Simulation summary

Compound  Symmetry  Case  Method  Remark  Result
NbTaP2  Imm2, No. 44  Imm2 ordered phase, 17% dissimilar pairs  LAK  doubtful: it includes the strain energy of another functional's geometry  total energy minus that of the Imm2 configuration in which 33% of pairs are unlike 0.391 meV atom⁻¹
TaNb3As2Bi2  Cm, No. 8  -  r2SCAN+rVV10  doubtful: it includes the strain energy of another functional's geometry  E_f -0.23 eV per atom